First-principles data

PBE predicts that Al<sub>3</sub>Sc with 3% Ta substituted for Sc has a γ<sub>APB</sub> (cross-slip plane) of 338 mJ/m² and a relative change in unit-cell parameter caused by the solute of -0.420 %.